Relaxed structures from a DFT study of Cu on Ga's site at the Ga core of the 30° Shockley partial in GaSb (F-43m)

They can include metastable forms and reference structures, such as a clean host or a free molecule. Learned potentials proposed many of the starting structures, and made any amorphous part.

The defect in the dipole's cell (CuGa287Sb288, charge -1, net moment 1 μB), relaxed in r2SCAN:
576
Lattice="23.1983 -21.2788 1.0439 21.9976 21.2788 -0.9209 0 0 17.3492" pbc="T T T"
Sb 13.516 10.181 -0.384
Ga 16.041 11.06 -0.251
Ga 31.076 11.066 -0.312
Sb 18.608 6.637 -0.194
Sb 26.134 6.62 -0.156
Ga 21.12 7.511 -0.158
Ga 28.63 7.502 -0.214
Sb 21.088 10.166 -0.176
Sb 28.593 10.154 -0.223
Ga 23.596 11.045 -0.17
Sb 16.065 13.725 -0.23
Ga 18.588 14.602 -0.153
Ga 26.093 14.586 -0.167
Sb 23.712 3.082 -0.067
Ga 18.677 3.984 -0.119
Ga 26.208 3.966 -0.092
Sb 23.593 13.702 -0.137
Sb 26.12 17.243 -0.091
Sb 18.651 17.26 -0.075
Ga 21.173 18.155 -0.039
Sb 21.344 -0.451 0.081
Ga 23.836 0.429 0.065
Ga 16.466 0.451 0.063
Sb 14.022 -0.48 0.151
Ga 14.038 -3.143 0.304
Ga 29.061 -3.102 0.275
Sb 31.688 -7.507 0.44
Sb 34.216 -3.888 0.444
Ga 11.61 -6.827 0.499
Ga 34.207 -6.565 0.546
Sb 11.629 -4.213 0.507
Sb 9.078 -7.581 0.639
Ga 6.608 -3.131 0.769
Ga 36.758 -3.03 0.912
Sb 6.651 -0.452 0.929
Ga 4.215 0.48 1.038
Sb 44.57 -0.455 1.156
Ga 42.081 0.444 1.198
Sb 36.906 -0.379 1.348
Sb 4.565 3.122 1.298
Ga 7.12 3.99 1.371
Sb 7.178 6.651 1.477
Ga 37.301 4.039 1.599
Sb 37.346 6.683 1.645
Ga 9.715 7.501 1.694
Sb 12.362 3.046 1.832
Sb 34.811 3.219 1.804
Ga 32.361 7.567 1.801
Sb 32.339 10.206 1.83
Ga 12.256 11.098 1.759
Sb 14.813 6.637 1.866
Sb 29.889 6.631 1.947
Sb 17.311 10.178 1.931
Sb 10.369 -0.673 2.003
Ga 14.869 3.978 1.952
Ga 29.957 3.972 2.011
Sb 22.378 6.623 2.021
Ga 17.331 7.519 1.958
Ga 24.882 7.5 2.013
Sb 24.845 10.155 1.996
Ga 27.344 11.035 1.954
Ga 19.828 11.055 1.988
Sb 19.838 13.714 2.019
Sb 27.332 13.687 1.983
Ga 22.349 14.597 2.041
Sb 19.947 3.091 2.074
Sb 27.468 3.084 2.082
Ga 22.451 3.969 2.089
Sb 22.399 17.255 2.122
Ga 24.906 18.152 2.104
Sb 25.128 -0.456 2.233
Sb 32.496 -0.44 2.166
Ga 27.618 0.43 2.201
Ga 22.751 -17.271 2.334
Sb 17.615 -0.449 2.293
Ga 12.738 0.439 2.263
Ga 20.105 0.442 2.252
Sb 20.246 -18.171 2.36
Sb 22.824 -14.615 2.421
Ga 25.335 -13.728 2.436
Ga 22.826 -6.643 2.442
Sb 22.769 -3.989 2.377
Ga 17.756 -3.102 2.398
Ga 25.272 -3.109 2.385
Ga 17.837 -13.716 2.484
Sb 17.847 -11.064 2.515
Sb 25.363 -11.069 2.471
Ga 20.344 -10.18 2.469
Ga 27.879 -10.188 2.52
Sb 20.325 -7.526 2.456
Sb 27.874 -7.53 2.497
Ga 15.313 -6.661 2.534
Sb 15.274 -4.006 2.482
Sb 30.352 -3.981 2.489
Ga 32.864 -3.053 2.546
Ga 30.39 -6.639 2.582
Ga 10.337 -3.263 2.613
Ga 34.796 0.704 2.647
Sb 32.94 -11.098 2.689
Ga 12.848 -10.222 2.658
Sb 12.834 -7.579 2.692
Sb 35.476 -7.504 2.747
Ga 7.826 -6.714 2.826
Sb 7.841 -4.071 2.884
Ga 38.008 -6.649 2.974
Ga 8.112 0.454 2.989
Sb 38.059 -3.989 3.051
Ga 40.607 -3.125 3.15
Sb 3.043 -0.458 3.205
Ga 0.566 0.455 3.26
Sb 40.879 -0.47 3.368
Ga 38.409 0.395 3.444
Sb 8.432 3.07 3.526
Sb 38.531 3.084 3.713
Ga 36.11 7.551 3.837
Ga 10.999 3.886 3.923
Sb 10.995 6.576 3.895
Ga 33.631 4.163 3.981
Sb 33.588 6.773 3.981
Ga 13.516 7.502 4.009
Sb 13.517 10.18 3.956
Ga 31.094 11.054 4.024
Sb 18.601 6.63 4.144
Ga 28.641 7.511 4.122
Sb 28.6 10.164 4.113
Ga 16.04 11.063 4.088
Sb 16.059 13.728 4.115
Sb 16.154 3.091 4.165
Sb 31.212 3.087 4.172
Ga 18.67 3.974 4.221
Ga 26.215 3.965 4.246
Sb 26.145 6.621 4.181
Ga 21.113 7.508 4.18
Sb 21.088 10.166 4.158
Ga 23.596 11.048 4.167
Sb 23.603 13.707 4.197
Ga 18.583 14.599 4.192
Ga 26.107 14.594 4.169
Sb 26.156 17.254 4.242
Sb 23.72 3.085 4.27
Sb 18.638 17.256 4.279
Ga 21.157 18.152 4.306
Sb 28.814 -0.455 4.424
Sb 21.399 -0.45 4.41
Ga 16.297 0.446 4.431
Ga 23.888 0.434 4.398
Ga 31.289 0.405 4.361
Sb 23.991 -18.161 4.496
Ga 26.513 -17.262 4.517
Ga 21.511 -3.103 4.536
Sb 13.795 -0.475 4.545
Ga 19.012 -17.276 4.553
Sb 19.077 -14.617 4.634
Sb 26.59 -14.605 4.608
Ga 21.575 -13.727 4.599
Sb 21.595 -11.068 4.635
Ga 24.101 -10.184 4.636
Sb 24.087 -7.528 4.62
Ga 19.074 -6.645 4.626
Sb 19.019 -3.992 4.564
Sb 26.546 -3.995 4.577
Ga 14.01 -3.125 4.645
Ga 29.055 -3.101 4.623
Ga 29.115 -13.724 4.678
Sb 29.154 -11.06 4.704
Ga 16.602 -10.185 4.696
Sb 16.581 -7.534 4.688
Ga 26.598 -6.65 4.651
Sb 14.117 -11.091 4.791
Ga 31.68 -10.176 4.829
Sb 31.697 -7.501 4.776
Ga 11.546 -6.652 4.846
Sb 34.245 -3.879 4.783
Ga 34.219 -6.563 4.877
Sb 11.523 -3.981 4.859
Sb 9.072 -7.575 4.978
Ga 6.667 -3.142 5.099
Ga 36.819 -3.08 5.23
Sb 6.914 -0.475 5.204
Ga 34.903 0.698 5.164
Ga 4.412 0.454 5.324
Sb 44.513 -0.458 5.532
Sb 37.197 -0.461 5.645
Ga 42.035 0.448 5.601
Sb 4.59 3.112 5.623
Ga 7.133 3.982 5.689
Sb 7.189 6.647 5.801
Ga 37.346 4.054 5.907
Sb 37.362 6.694 5.985
Ga 9.721 7.502 6.023
Sb 34.877 3.195 6.075
Ga 12.255 11.104 6.095
Sb 12.322 3.027 6.188
Sb 14.799 6.62 6.209
Ga 32.361 7.566 6.19
Sb 32.341 10.205 6.187
Ga 14.848 3.953 6.297
Ga 29.956 3.973 6.328
Sb 29.887 6.631 6.287
Ga 17.322 7.506 6.296
Ga 24.882 7.5 6.346
Sb 17.309 10.167 6.266
Sb 24.842 10.155 6.332
Ga 19.827 11.046 6.324
Ga 27.341 11.031 6.292
Sb 27.325 13.682 6.327
Sb 19.952 3.092 6.409
Sb 27.469 3.083 6.426
Ga 22.453 3.97 6.425
Sb 22.38 6.624 6.356
Sb 19.844 13.705 6.353
Ga 22.355 14.594 6.373
Ga 24.917 18.157 6.428
Sb 32.772 -0.37 6.462
Ga 20.128 0.443 6.55
Sb 22.41 17.252 6.451
Sb 17.647 -0.454 6.564
Sb 25.117 -0.456 6.602
Ga 27.605 0.43 6.596
Sb 20.243 -18.165 6.708
Ga 22.749 -17.265 6.679
Sb 22.771 -3.987 6.72
Ga 17.757 -3.107 6.721
Ga 25.275 -3.108 6.728
Sb 22.823 -14.609 6.762
Ga 17.852 -13.708 6.82
Ga 25.333 -13.716 6.776
Sb 25.367 -11.058 6.808
Ga 20.349 -10.176 6.811
Sb 20.326 -7.522 6.799
Sb 27.888 -7.514 6.834
Ga 22.827 -6.641 6.784
Sb 15.277 -4.012 6.801
Sb 30.384 -3.954 6.823
Ga 12.57 0.423 6.763
Sb 17.853 -11.057 6.857
Ga 27.885 -10.175 6.861
Ga 15.319 -6.666 6.859
Ga 30.409 -6.618 6.916
Ga 32.903 -3.009 6.875
Sb 32.942 -11.097 7.025
Ga 12.849 -10.227 6.959
Sb 12.838 -7.585 6.955
Sb 35.47 -7.496 7.09
Ga 10.306 -3.257 7.137
Ga 7.818 -6.722 7.169
Ga 38.003 -6.648 7.325
Sb 7.816 -4.083 7.256
Sb 38.048 -3.987 7.422
Ga 40.591 -3.115 7.503
Sb 3.108 -0.452 7.468
Ga 0.633 0.457 7.544
Ga 7.936 0.48 7.494
Sb 10.29 -0.665 7.749
Sb 40.786 -0.452 7.765
Ga 38.304 0.484 7.892
Sb 8.391 3.092 7.882
Sb 38.512 3.143 8.076
Sb 10.983 6.583 8.236
Ga 36.111 7.561 8.178
Ga 10.976 3.897 8.272
Ga 33.669 3.988 8.322
Sb 33.632 6.653 8.312
Ga 13.508 7.505 8.346
Sb 13.515 10.182 8.291
Ga 16.043 11.052 8.423
Ga 31.075 11.066 8.36
Sb 16.07 13.713 8.447
Sb 16.172 3.088 8.501
Sb 31.196 3.111 8.511
Sb 18.607 6.638 8.481
Sb 26.134 6.62 8.519
Ga 21.119 7.512 8.517
Ga 28.631 7.498 8.462
Sb 21.087 10.167 8.498
Sb 28.594 10.152 8.45
Ga 23.594 11.046 8.505
Sb 23.592 13.703 8.538
Ga 18.592 14.595 8.523
Ga 26.092 14.588 8.508
Sb 23.715 3.082 8.607
Ga 18.675 3.985 8.555
Ga 26.21 3.966 8.585
Sb 26.119 17.244 8.584
Sb 18.658 17.252 8.606
Ga 21.179 18.152 8.638
Sb 28.964 -0.441 8.737
Ga 23.844 0.43 8.747
Ga 16.463 0.451 8.737
Ga 31.484 0.471 8.657
Sb 24.006 -18.16 8.827
Ga 26.526 -17.262 8.843
Sb 14.019 -0.481 8.825
Sb 21.35 -0.449 8.758
Ga 19.015 -17.269 8.903
Sb 26.597 -14.605 8.937
Ga 21.577 -13.723 8.941
Sb 19.005 -3.987 8.903
Sb 26.566 -3.981 8.913
Ga 21.5 -3.102 8.873
Sb 19.078 -14.61 8.977
Ga 29.123 -13.732 9.009
Sb 21.602 -11.065 8.974
Sb 29.156 -11.065 9.039
Ga 16.592 -10.186 9.035
Ga 24.107 -10.178 8.975
Sb 16.566 -7.533 9.029
Sb 24.099 -7.521 8.957
Ga 19.061 -6.642 8.966
Ga 26.61 -6.638 8.987
Ga 14.037 -3.144 8.979
Ga 29.082 -3.093 8.961
Sb 14.095 -11.066 9.129
Sb 31.694 -7.498 9.116
Sb 34.233 -3.867 9.132
Ga 31.68 -10.176 9.166
Ga 11.609 -6.827 9.172
Ga 34.212 -6.552 9.22
Sb 11.627 -4.213 9.181
Sb 9.077 -7.58 9.312
Ga 6.606 -3.129 9.444
Ga 36.791 -3.029 9.588
Sb 6.648 -0.451 9.604
Ga 4.211 0.481 9.713
Sb 44.608 -0.46 9.838
Ga 42.134 0.444 9.894
Sb 36.965 -0.386 10.014
Sb 4.563 3.122 9.973
Ga 7.119 3.99 10.045
Sb 7.177 6.651 10.152
Ga 37.319 4.056 10.296
Sb 37.358 6.696 10.329
Ga 9.714 7.502 10.367
Ga 12.253 11.103 10.432
Sb 12.36 3.046 10.506
Sb 34.851 3.198 10.534
Sb 14.811 6.637 10.541
Ga 32.364 7.565 10.474
Sb 32.34 10.205 10.498
Ga 14.868 3.978 10.627
Sb 29.893 6.628 10.621
Ga 17.33 7.519 10.634
Sb 17.31 10.178 10.609
Ga 27.343 11.035 10.627
Sb 10.366 -0.673 10.676
Sb 19.946 3.092 10.748
Ga 29.96 3.969 10.702
Sb 22.377 6.624 10.695
Ga 24.88 7.502 10.687
Sb 24.844 10.156 10.67
Ga 19.827 11.054 10.664
Sb 19.838 13.711 10.698
Sb 27.331 13.687 10.657
Ga 22.349 14.596 10.718
Sb 27.473 3.083 10.756
Ga 22.45 3.97 10.762
Sb 22.4 17.253 10.802
Ga 24.906 18.151 10.781
Sb 25.155 -0.452 10.906
Sb 32.622 -0.403 10.941
Ga 12.735 0.439 10.937
Ga 20.101 0.443 10.924
Ga 27.658 0.43 10.885
Sb 20.259 -18.168 11.044
Ga 22.76 -17.267 11.013
Sb 22.775 -3.984 11.049
Sb 17.613 -0.448 10.966
Sb 22.83 -14.611 11.098
Ga 25.339 -13.724 11.111
Sb 25.368 -11.065 11.146
Ga 20.35 -10.174 11.145
Sb 20.33 -7.521 11.13
Ga 22.831 -6.638 11.116
Ga 17.755 -3.102 11.071
Ga 25.279 -3.104 11.059
Ga 17.848 -13.707 11.163
Sb 17.853 -11.057 11.191
Ga 27.883 -10.182 11.196
Sb 27.881 -7.522 11.172
Ga 15.313 -6.661 11.208
Sb 15.274 -4.006 11.156
Sb 30.375 -3.967 11.17
Ga 12.849 -10.221 11.332
Ga 30.397 -6.627 11.259
Ga 10.336 -3.262 11.287
Ga 32.894 -3.038 11.25
Sb 32.939 -11.097 11.364
Sb 12.834 -7.578 11.365
Sb 35.471 -7.498 11.425
Ga 7.825 -6.713 11.499
Ga 34.975 0.703 11.527
Ga 38.009 -6.658 11.646
Sb 7.84 -4.07 11.557
Sb 38.063 -4.004 11.729
Ga 8.11 0.454 11.664
Ga 40.609 -3.132 11.827
Sb 3.049 -0.459 11.887
Ga 0.574 0.453 11.95
Sb 40.914 -0.481 12.045
Ga 38.453 0.385 12.112
Sb 8.431 3.07 12.201
Sb 38.534 3.079 12.405
Ga 36.111 7.562 12.517
Ga 10.998 3.886 12.598
Sb 10.994 6.576 12.57
Sb 13.515 10.182 12.629
Ga 33.634 4.179 12.68
Sb 33.59 6.785 12.653
Ga 13.515 7.503 12.682
Ga 31.094 11.055 12.694
Sb 16.153 3.091 12.839
Sb 18.6 6.631 12.82
Ga 28.641 7.513 12.794
Sb 21.087 10.165 12.835
Sb 28.6 10.165 12.785
Ga 23.596 11.048 12.842
Ga 16.038 11.065 12.766
Sb 16.054 13.731 12.794
Ga 26.108 14.593 12.844
Sb 23.719 3.086 12.94
Sb 31.217 3.093 12.859
Ga 18.669 3.975 12.896
Ga 26.213 3.966 12.918
Sb 26.145 6.622 12.852
Ga 21.113 7.508 12.855
Sb 23.603 13.706 12.873
Ga 18.58 14.597 12.87
Sb 26.157 17.253 12.918
Sb 18.634 17.254 12.96
Ga 21.153 18.15 12.984
Sb 21.399 -0.449 13.077
Sb 28.862 -0.446 13.107
Ga 16.296 0.447 13.105
Ga 23.887 0.435 13.059
Ga 31.356 0.417 13.123
Sb 23.994 -18.162 13.176
Ga 19.008 -17.276 13.233
Ga 26.514 -17.262 13.194
Sb 19.02 -3.99 13.237
Sb 26.552 -3.991 13.249
Ga 21.512 -3.102 13.208
Sb 13.794 -0.475 13.219
Sb 19.08 -14.617 13.312
Sb 26.59 -14.606 13.284
Ga 21.577 -13.725 13.276
Sb 21.596 -11.067 13.31
Ga 24.102 -10.182 13.31
Sb 24.089 -7.526 13.294
Ga 19.076 -6.643 13.3
Ga 26.6 -6.646 13.325
Ga 14.01 -3.125 13.319
Ga 29.062 -3.095 13.301
Ga 29.114 -13.725 13.353
Sb 29.152 -11.062 13.379
Ga 16.603 -10.18 13.371
Sb 16.583 -7.531 13.362
Sb 14.118 -11.083 13.465
Ga 31.677 -10.179 13.504
Sb 31.692 -7.505 13.453
Ga 11.547 -6.651 13.52
Sb 11.523 -3.98 13.533
Sb 34.237 -3.884 13.486
Sb 9.072 -7.575 13.65
Ga 34.209 -6.559 13.556
Ga 6.668 -3.143 13.775
Ga 36.809 -3.063 13.884
Sb 6.916 -0.476 13.882
Ga 4.415 0.453 14.005
Cu 34.822 0.704 14.002
Sb 44.508 -0.46 14.218
Sb 37.028 -0.429 14.177
Ga 42.027 0.442 14.289
Sb 4.592 3.111 14.3
Ga 7.134 3.982 14.364
Sb 7.188 6.646 14.476
Ga 37.277 4.049 14.577
Sb 34.839 3.114 14.727
Sb 37.356 6.69 14.658
Ga 9.721 7.502 14.699
Ga 12.254 11.102 14.77
Sb 12.322 3.027 14.863
Sb 14.799 6.62 14.883
Ga 32.357 7.576 14.86
Sb 17.308 10.169 14.943
Sb 32.338 10.213 14.86
Ga 14.849 3.954 14.972
Ga 29.947 3.981 15.003
Sb 22.38 6.624 15.03
Sb 29.883 6.638 14.96
Ga 17.322 7.508 14.972
Ga 24.883 7.5 15.019
Sb 24.843 10.154 15.006
Ga 19.826 11.047 15
Ga 27.343 11.03 14.966
Sb 19.843 13.705 15.03
Sb 27.326 13.681 15.001
Ga 22.354 14.594 15.049
Sb 19.952 3.092 15.083
Sb 27.462 3.085 15.096
Ga 22.454 3.97 15.097
Sb 22.409 17.251 15.127
Ga 24.916 18.155 15.104
Sb 17.647 -0.453 15.237
Sb 32.844 -0.357 15.22
Ga 20.129 0.443 15.22
Ga 27.583 0.428 15.244
Sb 25.101 -0.458 15.264
Sb 20.24 -18.17 15.386
Ga 22.745 -17.269 15.357
Sb 22.82 -14.613 15.438
Sb 22.768 -3.989 15.392
Ga 17.758 -3.106 15.395
Ga 25.271 -3.109 15.397
Ga 12.572 0.423 15.439
Ga 17.843 -13.708 15.493
Ga 25.329 -13.721 15.452
Sb 17.851 -11.057 15.531
Sb 25.362 -11.065 15.483
Ga 20.347 -10.176 15.485
Ga 27.878 -10.184 15.535
Sb 20.325 -7.523 15.473
Sb 27.878 -7.526 15.509
Ga 15.32 -6.664 15.534
Ga 22.826 -6.643 15.457
Sb 15.277 -4.01 15.476
Sb 30.37 -3.974 15.498
Ga 12.848 -10.224 15.634
Sb 12.838 -7.583 15.63
Ga 30.395 -6.631 15.592
Ga 32.864 -2.986 15.561
Sb 32.941 -11.099 15.699
Sb 35.466 -7.5 15.763
Ga 7.82 -6.725 15.843
Ga 10.308 -3.258 15.813
Sb 7.818 -4.085 15.931
Ga 37.992 -6.631 15.999
Sb 38.031 -3.966 16.089
Sb 3.106 -0.453 16.148
Ga 40.574 -3.107 16.174
Ga 0.628 0.454 16.225
Ga 7.94 0.48 16.17
Sb 10.293 -0.666 16.425
Sb 40.699 -0.441 16.419
Ga 38.167 0.467 16.472
Sb 8.393 3.092 16.557
Sb 38.478 3.124 16.727
Ga 36.101 7.562 16.845
Ga 10.977 3.898 16.947
Ga 33.653 4.009 16.917
Sb 10.984 6.583 16.911
Sb 33.617 6.666 16.985
Ga 13.509 7.504 17.021
Sb 16.173 3.089 17.175
Sb 31.186 3.108 17.175
Ga 31.378 0.45 17.25
Sb 28.89 -0.452 17.399
Sb 24.006 -18.163 17.503
Ga 26.526 -17.265 17.519
Ga 21.499 -3.103 17.547
Ga 18.986 -17.282 17.569
Sb 19.065 -14.62 17.648
Sb 26.596 -14.608 17.612
Ga 21.566 -13.731 17.615
Sb 21.595 -11.072 17.648
Ga 24.1 -10.185 17.65
Sb 24.09 -7.529 17.632
Ga 19.06 -6.643 17.64
Sb 19.004 -3.988 17.577
Sb 26.55 -3.991 17.587
Ga 29.122 -13.736 17.684
Sb 29.153 -11.07 17.713
Ga 16.589 -10.186 17.709
Sb 16.565 -7.533 17.703
Ga 26.6 -6.647 17.661
Sb 14.093 -11.066 17.804
Ga 31.677 -10.181 17.84
